{"compound": "cubic ScZr", "space_group": "Fd-3m", "method": "PBEsol, Reuss's bound at 300 K", "Reuss bulk modulus at 300 K by PBEsol [GPa]": 72}
{"compound": "YZn2", "space_group": "Imma", "method": "PBEsol, Reuss's bound at 300 K", "Reuss bulk modulus at 300 K by PBEsol [GPa]": 70.5}